crystal	space group	system	functional	remark	result
Sr5Ca3Si4	Pm	neutral Sr vacancy (site 1 of 5), 24-atom cell	r²SCAN+D3(BJ)-ATM	doubtful: differences from other cells or methods may come from unequal k-meshes, smearings or other settings	maximum spin magnetic moment on a single atom 0.384 Bohr magnetons
V2Mo2Ge3Si5	Amm2	Fe substituting for V (next to 3 Ge and 7 Si), 1 in 6	HSE03	-	density of electronic states g(E) within roughly 0.4 eV on either side of the Fermi level 0.260 states/eV per atom
MgZnHf4O10	Amm2	-	PBE0@PBE	-	calculated bandgap 6.9 eV
Ag<sub>2</sub>HPO<sub>4</sub>	P3<sub>1</sub>12	platinum-on-silver substitution (Pt<sub>Ag</sub>) (5-fold site), 1 out of 6	GGA-PBEsol	-	ΔE<sub>sub</sub> 1.6 eV